DFT results

| crystal | space group | method | result |
|---|---|---|---|
| Lu | P63/mmc | r2SCAN+D3 | spin contribution to the Lu magnetic moment 0.32 Bohr magnetons |
| LuCo3 | R-3m | r2SCAN+D4 | spin contribution to the Lu magnetic moment 0.25 Bohr magnetons; spin contribution to the Co magnetic moment 1.84 Bohr magnetons |